Simulation summary

Crystal, Symmetry, System, Functional, Remark, ΔHf [eV atom⁻¹], experiment
Ag5Au3CuSn2, Cm, -, PBEsol, -, 0.00, -
Ni2GaP, P2_1/c, -, r²SCAN, -, -0.48, -
Sb2SeTe2, C2/m, "sheet, 1 layer", rev-vdW-DF2, -, -0.10, -
Pd3NiSe8, C2/m, -, r²SCAN, doubtful: it includes the strain energy of another functional's geometry, -0.30, -
Y2LuScO6, P2_1/c, -, PBEsol, -, -3.59, -
In2Te, Cmcm, -, LDA, doubtful: it includes the strain energy of another functional's geometry, -0.14, In2Te (phase not stated): formation enthalpy -19 kcal/mol (298 K)
ordered Mg0.125Zn0.875S0.5Se0.5, P3m1, -, r²SCAN, -, -0.99, -
Zn2SnPbAs2Sb2, C2, -, LDA, -, 0.05, -
Sr5CaO6, C2/m, -, r²SCAN, -, -3.04, -
Sr3Zr2PbO9, P-3m1, -, PBEsol, -, -2.82, -
CoPdNi2, I-4m2, -, PET-OMat-S (machine-learned potential), -, 0.04, -
ordered Mo0.5W0.5Ti2Al3, Cm, -, PET-MAD-S 1.6 (machine-learned potential), doubtful: it relaxed to a cell whose proportions differ from the given one's by over 8%, -0.31, -
Mn4ZnGaC2, P-6m2, -, HSE06, doubtful: it includes the strain energy of another functional's geometry, 0.24, -
pyrite-type GeN2, Pa-3, -, SCAN, doubtful: it includes the strain energy of another functional's geometry, 0.18, -
Cs2KIrH6, Fm-3m, -, HSE06, -, -0.41, -
Ti2Si, P-62m, -, OFR2, doubtful: it includes the strain energy of another functional's geometry, -0.68, -
In2Te3 (diindium tritelluride), P1, "isolated sheet, 1 ML", HSE06+D3(BJ), doubtful: it includes the strain energy of another functional's geometry, -0.19, -
TiCrP8, C2, -, MACE-MPA-0 (machine-learned potential), -, -0.37, -
Ca2Cu3AlGe4, P-4m2, -, r2SCAN+rVV10, -, -0.42, -
Sc2PdGa3, P6_3/mmc, -, PET-OMat-S (machine-learned potential), -, -0.69, -
RuW3Ni2Cu2Al8, Fmmm, -, PBEsol, -, -0.22, -
Sc4CS3, Cmmm, -, PET-MAD-S 1.6 (machine-learned potential), -, -1.89, -
Y5Bi4Sb, Immm, -, r²SCAN, -, -1.20, -
YRu4As10P2, P1, -, SevenNet-l3i5 (machine-learned potential), -, -0.49, -